{"compound": "amorphous InGaZnO4 quenched at 3 K/ps", "system": "metal with a share of the trapped electrons at an O vacancy holding one H (charge -1; with two electrons trapped on metals)", "method": "LAK ΔSCF on r²SCAN geometries", "remark": "not checked against measurements; a learned potential made the glass; some sites may ionize in a larger cell; some sites include a lasting rearrangement of the glass; most sites are probably less stable than at charge +1", "scatter (1σ) of the core-level Ga 2p binding-energy shift (over 24 sites where that is Ga) [eV]": 0.24, "scatter (1σ) of the core-level In 3d binding-energy shift (over 23 sites where that is In) [eV]": 0.23}
{"compound": "amorphous Ga-Zn oxide (Ga:Zn = 1:5)", "system": "nearest metal to an H on metal at an O vacancy holding one H (charge -1; with two electrons trapped on metals)", "method": "LAK ΔSCF on r²SCAN geometries", "remark": "not checked against measurements; a learned potential made the glass; some sites may ionize in a larger cell; most sites are probably less stable than at charge +1", "scatter (1σ) of the core-level Ga 2p binding-energy shift (over 4 sites where that is Ga) [eV]": 0.36}
{"compound": "indium gallium oxide (amorphous, 1 In per 1 Ga)", "system": "nearest metal to an H on metal at an O vacancy holding one H (charge +1)", "method": "HSE06 ΔSCF on r²SCAN geometries", "remark": "not checked against measurements; a learned potential made the glass; some sites include a lasting rearrangement of the glass", "scatter (1σ) of the core-level Ga 2p binding-energy shift (over 17 sites where that is Ga) [eV]": 0.30}
{"compound": "amorphous In-Ga-Zn oxide (In:Ga:Zn = 1:3:2)", "system": "nearest metal to an H on metal at an O vacancy holding two H (charge +2)", "method": "HSE06 ΔSCF on r²SCAN geometries", "remark": "not checked against measurements; a learned potential made the glass; some sites include a lasting rearrangement of the glass", "scatter (1σ) of the core-level Ga 2p binding-energy shift (over 7 sites where that is Ga) [eV]": 0.44}